Simulation summary

crystal, space group, case, theory, remark, result
InGaZnO4 (amorphous), -, "In atom (bonded to 5 O; 3.05 Å from the defect) at an O vacancy holding two H (charge 0; as two H on metals; the missing O was bonded to 2 Ga and 1 Zn; nearest metals Ga at 1.9 Å, Zn at 2.1 Å, Ga at 2.5 Å, Ga at 3.1 Å and Zn at 3.4 Å)", DFT-r2SCAN, "such values missed their lab check, which had only other elements; a learned potential made the glass", ¹¹⁵In quadrupole coupling C_Q (eQV_zz/h) 134 MHz; asymmetry parameter η of the electric field gradient tensor 0.26
(10-12)-oriented Ni2Al3 surface, No. 164, "outer planes as cut: Al/AlNi/AlNi/Al at depths of 0.0/0.7/1.3/2.0 Å, axes: 4.0 × 4.0 × 4.9 Å", r²SCAN+rVV10//rev-vdW-DF2, not checked against measurements, surface energy σ (at mid-range chemical potentials) 2.21 J/m^2